Simulation summary

Mg6CdZnO8 (P4/mmm), at 300 K by r2SCAN → phonon thermal conductivity 9.3 W/mK, κ_lat without phonon-isotope scattering 9.5 W/mK, lattice thermal conductivity at a grain size of 100 nm 5.5 W/mK, phonon thermal diffusivity 2.9 mm²/s, volumetric heat capacity at constant volume 3.27 MJ/(m³ K), heat-capacity-weighted phonon–phonon linewidth in per cent of frequency 2.6
CaCo2Si2 (I4/mmm) by r2SCAN → a-axis resistivity at 300 K 14 micro-ohm cm, electrical resistivity along the c axis at 300 K 8.4 micro-ohm cm